Simulation summary

crystal & space group & system & method & result \\
\hline
wurtzite magnesium sulfide(11-20) & P6_3mc & 6.0 Å film & HSE06 & electron affinity 2.6 eV \\
GeNi3Si2(001) & P2_1/m & 7.9 Å film & rev-vdW-DF2 & electron work function 4.9 eV \\
Ca2SnTe3 & Immm & (010) surface, 9.5 Å film & HSE06 & specific surface energy 0.3 J/m2 \\
InPd2Sr(10-10) & R-3m & 8.0 Å film & PBEsol & specific surface energy 1.0 J/m2 \\
Au2RhZn3 & P4/mmm & neutral Va_Zn (14-fold site), 24-atom cell & AM05 & mean density of states in a window of roughly ±0.4 eV centred on E_F 0.301 states/eV per atom \\
Cu2Se3Si & Cmc2_1 & - & PBEsol & B_0 75 GPa \\
Fe4Ni5 & - & (100) film, about 11 Å thick ({110} on the underlying cubic axes) & HSE06 & largest single-site spin moment (m_max) 3.337 μB \\
B2GaP3 & Imm2 & - & N12 & directional harmonic mean hole mass ⟨1/m_h*⟩⁻¹ 0.294 m_e \\
GeSc6Te5(100) & C2/m & 10.0 Å film & r²SCAN & electron work function 3.4 eV \\
CuIr2Mg3 & C2/m & Ni_Ir, 1 in 8 & PBEsol & mean density of states in a window of roughly ±0.4 eV centred on E_F 0.301 states/eV per atom \\
CsCaN3O6 & R3 & K substituting for Cs, 1 in 4 & HSE06 & calculated largest spacing between adjacent energy levels near the Fermi level 4.711 eV; calculated HOMO-LUMO energy gap ΔE_HL 4.711 eV \\
Ag2BiF8Sr & P-1 & - & r²SCAN & mean density of states in a window of roughly ±0.4 eV centred on E_F 0.486 states/eV per atom \\